VSnS4, two-dimensional crystal, uniaxial strain ε_yy = -1%, y in-plane and ⊥ shortest lattice vector by GGA-PBE => average DOS within approximately ±0.2 eV of the Fermi level 0.411 states/eV per atom, spin polarization P close to the Fermi level 65.08 %, largest local magnetic moment (spin contribution) 0.754 Bohr magnetons
rhombohedral Ag2I3 (space group R-3c) by r²SCAN => average DOS within approximately ±0.2 eV of the Fermi level 1.126 states/eV per atom
hexagonal TiNbCo6 (space group P-6m2), under +1.5% shear between [0001] and [1-100] by GGA-PBEsol => average DOS within approximately ±0.2 eV of the Fermi level 1.167 states/eV per atom, largest local magnetic moment (spin contribution) 0.000 Bohr magnetons, ΔE vs. the undeformed cell 0.905 meV/atom, σ_shear 1.676 GPa
rhombohedral Hg2AsI (space group R3m), ε_biax = -1.6% in the (0001) plane by GGA-PBEsol => average DOS within approximately ±0.2 eV of the Fermi level 0.106 states/eV per atom, ΔE vs. the undeformed cell 4.993 meV/atom, average in-plane normal stress (+ tensile, − compressive) -1.529 GPa